Computed values

Calculations on zinc on the carbon site in 4H-SiC [P6₃mc, #186] (4H polytype, hexagonal (h) C site, charge +1, 3 unpaired electrons, no free-carrier scattering, 1e20 defects/cm³, averaged over directions) with HSE06 (partly with r²SCAN force constants) + T-matrix and Boltzmann transport (remark: the same calculation in r2SCAN missed its lab check on dopants that give free carriers; the defect's scattering is probably a little low; leaves out scattering by the defect's spin or reorientation; from a small supercell, whose images affect the defect strongly) yield a decrease in the lattice contribution to the thermal conductivity at 300 K of 63 % and an increase in thermal resistivity at 300 K of 3.6 m K/kW.